Computed values

crystal & space group & functional & volume [Å³/atom] \\
\hline
pyrochlore Dy$_{2}$Sn$_{2}$O$_{7}$ & - & r2SCAN & 13 \\
scandium plutonium oxide (ScPuO$_{4}$) & P2/c & r2SCAN & 12 \\
ordered Hg$_{0.5}$Zn$_{0.5}$Se & R3m & r2SCAN & 26 \\
ScFe6Al6 & Immm & r2SCAN & 14 \\
CsSbCl4 & C2/m & vdW-DF3-opt2 & 30 \\
SrNdAlO4 & Cmcm & HSE06 & 12 \\
LiLuS2 & R-3m & r2SCAN+rVV10 & 19 \\
strontium vanadium oxide (SrV$_{2}$O$_{5}$) & Pmmn & r2SCAN & 13 \\